Calculated properties

Crystal & Space group & Case & Theory & r²SCAN adsorption energy E$_{ads}$ of molecularly adsorbed H$_{2}$O [eV] \\
\hline
NiPdSi2 & Pmc21 & (110) surface & r²SCAN & -0.49 \\
intermetallic Hf$_{2}$NbIn & P4/mmm & (001) slab & r²SCAN & -0.82 \\
intermetallic Zr$_{5}$ZnPb$_{3}$ & P6$_{3}$/mcm & (10$\bar{1}$0) slab & r²SCAN & -0.92 \\
cementite-type Cr$_{3}$C & - & (001) slab & r²SCAN & -1.09 \\
HfTi$_{3}$N (hafnium titanium nitride) & Pmn2$_{1}$ & (010) slab & r²SCAN & -1.17 \\
MgHf$_{4}$N$_{5}$ (magnesium hafnium nitride) & I4/m & (001) slab & r²SCAN & -0.69 \\
GdNiC2 & Amm2 & (111) surface & r²SCAN & -0.84 \\
LaMg$_{3}$Sb$_{3}$ (lanthanum magnesium antimonide) & P6$_{3}$/mmc & (10$\bar{1}$0) slab & r²SCAN & -1.19 \\
SrAu11Ga & C2/m & (110) surface & r²SCAN & -0.89 \\
Ta5Ga2C3 & R-3m & (01-12) surface & r²SCAN & -0.83 \\
NbMnB$_{3}$ (niobium manganese boride) & Cmcm & (150) slab & r²SCAN & -0.74 \\
Hf2Ti2C3 & C2/m & (31-1) surface & r²SCAN & -0.80 \\